Calculated properties

Ag-Cd compound AgCd (space group P-6m2, no. 187)
functional: PBE
density of states within about 0.2 eV of the Fermi level: 0.309 states/eV per atom
mean Fermi velocity: 12.40 10⁵ m/s

ordered In0.25Ga0.75N (space group Cm, no. 8)
functional: MS2
remark: doubtful: it includes the strain energy of another functional's geometry
formation energy: -0.28 eV/atom

M'-yttrium tantalate(010) surface (space group P2/c, no. 13), film 16.3 angstroms in thickness
functional: PBE
electron affinity: 3.52 eV

Ti-Pd-Zn compound TiPdZn2 (space group P4/mmm, no. 123)
functional: PET-OMat-S (machine-learned potential)
formation energy: -0.35 eV/atom

rock-salt zinc(II) oxide(110) surface, film 13.8 angstroms in thickness
functional: PBE
work function: 5.14 eV
measured: ZnO (P63mc): work function 4.6 eV (catalyst support, n-type)

LiMnAs (space group P4/nmm), Zn substituting for Li, 1 in 8
functional: PBEsol
remark: doubtful
density of states within about 0.4 eV of the Fermi level: 0.321 states/eV per atom

2H-aluminum nitride(10-10) surface, film 5.4 angstroms in thickness
functional: LDA
remark: doubtful: it includes the strain energy of another functional's geometry
surface energy: 2.25 J/m2

SnSi2Ge3 (space group I-4m2, no. 119), Sb-for-Sn substitution, on 1 of 5 sublattice sites
functional: PBE
substitution energy: 0.50 eV

potassium lanthanum hafnium oxide (KLaHf2O6) (space group I-42m, no. 121), (100) face, film 11.4 angstroms in thickness
functional: PBEsol
ionization energy: 5.95 eV

Au-Cu-Al compound AuCuAl4 (space group Cmme, no. 67), (110) face, film 6.6 angstroms in thickness
functional: LDA
work function: 4.66 eV

NaH (space group Fm-3m), (110) surface, 10.2 Å film
functional: LDA
surface energy: 0.59 J/m2

ordered Hf0.5Zr0.25Ti0.25O2 (space group I-4, no. 82), neutral Ti monovacancy, relative to the pure elements, supercell of 48 atoms
functional: MACE-MPA-0 (machine-learned potential)
formation energy: 14.34 eV

VNiSi (space group F-43m), neutral V vacancy, 24-atom cell
functional: PBE
density of states within about 0.4 eV of the Fermi level: 0.654 states/eV per atom
spin polarisation near the Fermi level: 36.71 %
net spin moment of the cell: 2.179 μB
largest spin moment on one atom: 0.315 μB

ordered GaTe0.5Se0.5 (space group Cm, no. 8), neutral Te monovacancy (site 1 of 3), relative to the pure elements, supercell of 36 atoms
functional: PBE+D3(BJ)
formation energy: 2.09 eV

barium strontium titanium oxide (Ba2SrTi3O9) (space group P3m1, no. 156), Bi-for-Ti substitution (site 3 of 3), on 1 of 6 sublattice sites
functional: B3LYP
calculated widest gap near the Fermi level: 1.771 eV
calculated gap between filled and empty levels: 1.363 eV
net spin moment of the cell: 1 μB
largest spin moment on one atom: 0.194 μB

GeSi2N4 (space group Pm, no. 6), neutral N monovacancy (site 4 of 8), 28-atom simulation cell
functional: GFN1-xTB (tight binding)
remark: doubtful
calculated widest gap near the Fermi level: 1.080 eV